Calculated properties

galena (PbS) (No. 225), nitrogen interstitial by DD-RSH-CAM => distance from the N atom to its nearest neighbour, S (charge 0) 1.63 Å, distance from the N atom to its nearest neighbour, S (charge -1) 1.68 Å
CdI2-type HfS$_{2}$, nitrogen interstitial by DD-RSH-CAM => distance from the N atom to its nearest neighbour, S (charge +1) 1.60 Å, distance from the N atom to its nearest neighbour, S (charge 0) 1.64 Å, distance from the N atom to its nearest neighbour, S (charge -1) 1.68 Å